Computed values

At the PET-OMAD-S (machine-learned potential) level, tetragonal barium mercury arsenide (BaHg2As2) (I4/mmm) (+2.4% [110] uniaxial strain, lateral dimensions fixed) shows a strain-induced change in total energy of 2.718 meV atom⁻¹ and a uniaxial stress (+ tensile, − compressive) of 1.341 GPa.
In the lab, Al0.5In0.5N (alloy, wurtzite, P63mc) shows an optical gap of 2.56 eV (film, sputtered on sapphire, degenerate n-type 10^20-10^21 cm-3, Burstein-Moss shifted). At the PBEsol level, InAlN2 (R3m) (+1.6% uniaxial strain along [0001], other dimensions held) shows a theoretical energy gap of 0.32 eV.